We ran harmonic transition-state theory on rev-vdW-DF2 on the reaction Si2Cl6* → SiCl2SiCl3* + Cl* on Ni-terminated δ-Ni2Si(100) (axes b < a < c) precovered with 3.8 Cl per nm² (1.05 nm² of surface per periodic cell) (remark: this method missed its lab check on clean surfaces' barriers; the layer rearranges into a higher form than its reference, and a lower one may exist; DFT didn't follow the whole path; may be too fast, as any rise to the separated fragments isn't counted) and found that its log10 of the rate constant of the forward reaction in s⁻¹ at 200 °C is 6.2, its log10 of the rate constant of the forward reaction in s⁻¹ at 300 °C is 7.3 and its log10 of the rate constant of the forward reaction in s⁻¹ at 400 °C is 8.0.